Calculated properties

When BeI$_2$ (Ibam, #72) is calculated with HSE06+D3, the total magnetic moment per atom is 0.00 μB/atom.
We ran r2SCAN+rVV10 on Bi14O14(TeO3)4Te3 (Fmm2) and found that its density is 8.56 g/cc, its signed distance to the hull of all other phases (positive above) is 8 meV/atom and its cohesive energy is 3.93 eV per atom.
We ran r²SCAN on CNTaTi (P4/mmm, #123) and found that its total magnetic moment per atom is 0.00 μB/atom.
We ran r2SCAN with the gap of HSE06, with independent particles on CaHgO$_6$Ti$_2$ (P4$_2$/nmc, #137) and found that its film extinction coefficient at 633 nm is 0.00 and its 633 nm refractive index (RI) of the film is 2.52.
We ran optB86b-vdW on Mg3Bi2Sb2 (R-3m) and found that its computed band gap is 0.00 eV.
We ran r²SCAN on SSe$_2$ (P2$_1$/c, #14) and found that its E$_{form}$ is 0.04 eV per atom.
When AsLi$_2$Pd (F-43m, #216) is calculated with phonons alone in r2SCAN, at 300 K, the electronic mean free path ℓ at T = 300 K calculated with r²SCAN is 4.3 nm.
We ran Boltzmann equation in r2SCAN on AgGaP$_4$Sn$_2$ (I-4, #82) (temperature: 300, grain: 50) and found that its direction-averaged lattice contribution to the thermal conductivity at 300 K from Boltzmann transport theory at the r2SCAN level is 14.57 W/mK, its r2SCAN BTE phonon thermal conductivity κ$_{ph}$ in the direction of poorest heat conduction at 300 K is 13.96 W/mK, its anisotropy factor κ$_{lat}$(max)/κ$_{lat}$(min) at T = 300 K from the BTE with the r2SCAN meta-GGA is 1.07, its mean fractional phonon linewidth at T = 300 K from r²SCAN Boltzmann transport calculations is 0.49 %, its off-diagonal fraction κ$_{OD}$/κ$_L$ at 300 K (BTE, r2SCAN) is 0.37 % and its average lattice thermal conductivity at 300 K for a grain size of 50 nm (r2SCAN) is 3.8 W/mK.
We ran GGA-PBEsol on Hf4Pd3Se (Im-3m) and found that its total magnetic moment per atom is 0.00 μB/atom.
We ran HSE on KNbO$_2$ (P6$_3$/mmc, #194) and found that its computed min. direct gap is 2.28 eV and its computed E$_g$ (with SOC) is 1.88 eV.
We ran r²SCAN on the (10-10) surface of Na3VMn6Ga2As8 (P-3m1) and found that its E$_{surf}$ is 0.65 J/m².
We ran HSE on In3AlO6 (R-3) and found that its computed band gap is 3.34 eV.
We ran r2SCAN+rVV10 with independent particles and HSE06's gap on In$_2$Se$_3$Sn (P3m1, #156) and found that its polarization-dependent absorption edge shift is 0.94 eV, its high-frequency dielectric constant ε$_∞$ in the independent-particle approximation is 8.82, its photovoltaic efficiency limit for an absorber thickness of 500 nm is 23.4 % and its absorption coefficient at 589 nm is 5.07 per μm.
We ran r²SCAN on In$_2$Mo$_6$Se$_7$ (R3, #146) and found that its total magnetic moment per atom is 0.00 μB/atom.
When Si3C2S2 (P-4m2) is calculated with r2SCAN+D4, the bulk modulus K is 63 GPa.
We ran r²SCAN on CN$_4$Ti$_8$ (P-4m2, #115) and found that its shear elastic modulus is 111 GPa and its elastic modulus (E) is 285 GPa.